CsSmCdTe3 [Cmcm] by r2SCAN+rVV10 -> density 5.71 g/cm³, energy above competing phases -24 meV/atom [expt.: density = 5.689 g/cm³ (orthorhombic, calculated from X-ray cell)]
Yb2Au3Sn2 [R-3m] by r2SCAN+rVV10 -> bulk modulus 83 GPa
K₂CuP [No. 63] by DFT (r2SCAN) -> binding energy of a hydrogen-like donor 78.5 meV, orbital radius of a hydrogen-like donor 9.3 Å, static permittivity that screens a point charge 10.1
Cd2SnSiP4 [I-4], (211) surface by r2SCAN+rVV10 -> surface energy 0.9 J/m²
BiZr₄Te₃ [No. 187], (213̄0) surface plane by r2SCAN+D4 -> surface energy 1.2 J/m²
BiGa₂₄Al₇N₃₂ [No. 1] by r2SCANh -> theoretical band gap 2.0 eV
BiGeTe3 [R-3] by r2SCAN+rVV10 -> shear modulus 14 GPa, Young's modulus 35 GPa
Sc₈OsAu₂ [No. 12], temperature: 300 by a constant relaxation time in r2SCAN with spin-orbit coupling -> Seebeck coefficient without doping at 300 K 5 μV/K
spinel MgGa2O4 [Fd-3m] by hybrid DFT (HSE06) -> theoretical band gap 5.2 eV
Rb₈Li₈Mg₇TiO₁₆ [No. 1] by DFT (r2SCAN) -> formation energy -2.1 eV per atom
Ta₂CSe₂ [No. 164] by vdW-DF-cx -> net magnetic moment 0.0 μB per atom
AgHg2AlS4 [I-42m] by r2SCAN+rVV10, without spin-orbit coupling, at 300 K -> density-of-states mass of the electrons 0.14 mₑ, density-of-states mass of the holes 5.73 mₑ
MgZr₈ [No. 63], (041) surface plane by DFT (PBEsol) -> work function 3.6 eV
Hg₃TeS₂ [No. 9] by DFT (r2SCAN) -> volume 29 Å³ per atom
MnNi₆Ge [No. 123], element: Ni, temperature: 1200, vacancies: 2 by PET-OMat, by classical dynamics -> log10 of Ni's tracer diffusion coefficient (or its upper limit) at 1200 K with 2% of its sites empty, in dynamics under a universal potential -7.46 cm²/s, activation energy of Ni's diffusion with 2% of its sites empty, in dynamics under a universal potential 1.05 eV
1T-titanium diselenide by r2SCAN+rVV10 -> exfoliation energy 21.8 meV/Å², exfoliation energy without the dispersion term 5.33 meV/Å²
La3CuSiS7 [P63] by hybrid DFT (HSE06) -> theoretical least direct gap 2.82 eV, theoretical band gap with spin-orbit coupling 2.66 eV
Ni₃Pt₄Sn [No. 139] by DFT (r2SCAN) -> density 15.76 g/cm³, energy above competing phases 27 meV/atom, cohesive energy 5.22 eV/atom, states at Fermi level 0.79 per eV per atom
Rb₂MnV₂O₇ [No. 136] by r2SCAN+U -> formation energy -2.4 eV per atom
tetragonal chromium monoboride by DFT (r2SCAN) -> formation energy -0.4 eV per atom [expt.: CrB (Cmcm): formation enthalpy = -0.39 eV/atom (298.15 K)]
Ba₆Ga₇O₁₆ [No. 220] by DFT (r2SCAN) -> theoretical band gap 0.0 eV
iron diboride [No. 59], (110) surface plane by DFT (r2SCAN) -> work function 5.2 eV
CaSn₃Te₄ [No. 221] by optB86b-vdW -> theoretical least direct gap 0.12 eV
Ti₂Ni₂Ga [No. 136], (112) surface plane, without spin polarization by DFT (r2SCAN) -> work function 4.0 eV